First-principles data

WSi7GeC7 (space group Cm, #8), middle pair by PBEsol -> density of states within about 0.4 eV of the Fermi energy 0.217 states/eV per atom
ZnInAsSe (11-20) (space group R3m, #160), 8.3 Å film by LDA -> valence band maximum below the vacuum level 5.4 eV